Crystal, Symmetry, System, Theory, Remark, Result
silver scandium selenide (AgScSe2), Ama2, -, DFT (PBEsol), -, calculated band gap Eg 1.01 eV
AgIn2PSe2, I-4m2, -, vdW-DF-cx, -, E_f -0.28 eV/atom
cobalt tin fluoride (CoSnF6), I4/m, spins antiparallel between neighbouring (101) planes, HISS, "doubtful: the cells may differ in a second way, such as a distortion that only some of them made, so their differences needn't come from the stated change", calculated band gap Eg 5.16 eV
Ba2NiO2F2, I4/mmm, -, r2SCAN+SOC, -, magnetic moment 0.17 μ_B/atom
Hf2Co3Ni4 intermetallic, C2/m, (010) plane strained biaxially by -0.8%, DFT (r2SCAN), -, a 4.560 Å; unit cell dimension b 8.144 Å; unit-cell parameter c 6.264 Å; density 11.42 g/cm3; ⟨dNN⟩ 2.408 Å; smallest first-neighbour distance of nickel 2.360 Å
SrMgAg2In2, P-3m1, +1% biaxial strain in the (0001) plane, WC, -, electronic DOS in a window of about ±0.2 eV centered on the Fermi energy 0.435 states/eV per atom
MgMn2Rh3, P4/mmm, -, r2SCAN+SOC, -, magnetic moment 1.35 μ_B/atom
strontium platinum bromide (SrPtBr6), R-3, -, PBE0-1/3, -, calculated minimum direct energy gap 3.890 eV